Computed values

Task: estimate the PBE+D3 result for ordered Cd0.75Hg0.25Te [P-43m].
Answer: energy of mixing from HgTe and CdTe in the F-43m structure 2.817 meV/atom